Within TASK on r2SCAN geometries, heavily Se-doped 4H-SiC (P6_3mc) with 6.25% substitution on the Si sublattice (3.0×10²¹ cm⁻³) (charge-neutral periodic doping, quasicubic site bonded to 4 carbon atoms, cell fixed to the undoped r2SCAN lattice, dopant site symmetry m, no spin-orbit interaction) (remark: not checked against measurements; another form is close in energy, and other methods may prefer it) is found to have a calculated mean energy of the Se p in-gap level relative to the valence band maximum of 1.85 eV, a calculated low-energy edge of the Se p gap level, E − EV of 1.11 eV, a calculated Se p gap-level top, E − EV of 2.36 eV, a fractional occupation of the Se p impurity level within the gap of 100 % and a percentage of the Se p defect level within the gap projected onto Se of 30 %.